DFT results

CaGa2 (space group P63/mmc)
functional: PBEsol with the coupling to phonons
Sommerfeld constant γ: 0.98 mJ/(mol K²)

Sr2Mn2CuAs3 (space group P63/mmc)
functional: HSE
computed bandgap energy: 0.75 eV

LiNbWO6 (space group R3)
functional: HSE
computed direct band gap: 4.49 eV

CdO (space group P63/mmc)
functional: HSE
heat of formation: -1.03 eV/atom
measured: CdO (monteponite, Fm-3m): formation enthalpy -61.7 kcal/mol (298 K)

NiAs-type TiS
functional: r²SCAN+rVV10
D_calc: 4.52 g/cm³
E_hull (compound itself excluded from the hull): 66 meV atom⁻¹
E_coh: 5.63 eV/atom
D(EF): 0.68 per eV per atom
measured: density 4.46 g/cm³

AgPtTe3 (space group R3m)
functional: optB86b-vdW
computed bandgap energy: 0.00 eV

BaCd2In2 (space group I4/mmm)
functional: r²SCAN
solar absorptivity of a planar surface: 36 %
Q_LSP (−ε′/ε″) at 300 nm: 0.72
reflectivity at 300 nm: 59 %
light transmittance τv of a layer of thickness 10 nm under daylight illumination: 31 %
reflectance difference between polarizations at 300 nm: 4 points

CsTlF2 (space group Fm-3m)
functional: r²SCAN+rVV10
heat of formation: -2.29 eV/atom

ThSbAs (space group P4/nmm)
functional: r²SCAN+rVV10
Vzz(Sb): -35.47 10²¹ V/m²
asymmetry parameter of the electric field gradient at the antimony site: 0.00
position of the highest-frequency Sb-121 NQR line: 139.7 MHz

SrOs4As12 skutterudite
functional: a learned potential, quasi-harmonic to first order, on a structure that the potential relaxed and DFT didn't
thermal expansion coefficient along the c axis at 300 K from a machine-learned potential: 7.4 ppm/°C

LiAl(CN2)2 (space group C222)
functional: rev-vdW-DF2
D_calc: 1.88 g/cm³

Li2VO2N (space group Cmcm)
functional: r²SCAN+rVV10
V/N: 11.0 Å³ per atom